- GaInAs2 [Amm2]: PBE formation energy -0.3 eV/atom
- ZnMg3Cd8Pt2Pd2 [Fmm2]: PET-OMAD-S (machine-learned potential) formation energy -0.3 eV/atom